orthorhombic La2SiP (space group Cmcm, orthorhombic), (010) surface by the study of adsorption in HSE06+D4 (starting from r2SCAN's structures) => ΔE_O* (HSE06+D4) -1.66 eV, ΔE_S* (HSE06+D4) -2.85 eV, E_ads(O) − E_ads(S) (HSE06+D4) 1.195 eV